When HfCl4 on fluorinated α-Al2O3(0001) with 15.3 bridging F/nm² (molecular adsorption, coverage 0.73 nm⁻²) is calculated with r2SCAN+rVV10, the Q_Bader(adsorbate), net is 0.03 e and the vacuum level shift upon adsorption is 0.05 eV.
When an O atom (neighbours Ga at 1.91 Å (which has 4 O), In at 2.20 Å (4 O), In at 2.22 Å (6 O), In at 2.25 Å (5 O); 2.92 Å from the defect) at an O vacancy holding two H (charge 0; as two H on metals; the missing O was bonded to 3 Ga; nearest metals Ga at 1.6 Å, Ga at 2.1 Å, Ga at 2.8 Å, Ga at 2.9 Å and Zn at 3.3 Å) in InGaZnO4 (amorphous, quench rate = 3 K/ps) is calculated with DFT (r2SCAN) (remark: such values missed their lab check; a learned potential made the glass; includes a lasting rearrangement of the glass; the sign means little, as η is near 1), the C_Q (e²qQ/h) of ¹⁷O is 2.51 MHz and the quadrupolar asymmetry parameter ηQ is 0.99.